{"formula": "Au5Zn2Al2", "sg": "C2/m", "case": "(010) surface, 4.4 Å film", "xc": "DFT (PBEsol)", "density of states within about 0.2 eV of the Fermi level [states/eV per atom]": 0.352}